Task: estimate the DFT-r2SCAN result for HfCu$_{2}$Au$_{2}$ (R$\bar{3}$m, no. 166).
Answer: average Bader volume of Hf 13.1 Å^3, average Bader volume of Cu 12.4 Å^3 and average Bader volume of Au 19.8 Å^3

Task: estimate the DFT-r2SCAN result for ScZrGa$_{2}$ (Amm2, no. 38).
Answer: average Bader volume of Sc 12.2 Å^3, average Bader volume of Zr 17.2 Å^3 and average Bader volume of Ga 24.3 Å^3